Simulation summary

Q: What does AM05 give for rhombohedral Na3WO3F3 (R3) (+2.4% uniaxial strain along [0001], other dimensions held)?
A: The energy relative to the unstrained cell is 1.442 meV/atom and the uniaxial stress, positive in tension is 1.376 GPa.